Calculated properties

Calculations on zirconium nitride iodide in R$\bar{3}$m, no. 166 with optB88-vdW yield a cell volume per atom of 21.7 Å3/atom.
With r2SCAN, we obtain for HfTiGeSi$_3$ in C2, no. 5 a cell volume per atom of 15.5 Å3/atom.
Calculations on AgAuCd$_2$Sb$_2$ in R3m, no. 160 with PBE yield a cell volume per atom of 24.8 Å3/atom.
With r2SCAN, we obtain for ThHf$_3$Pd$_{12}$ in P$\bar{3}$m1, no. 164 a cell volume per atom of 16.5 Å3/atom.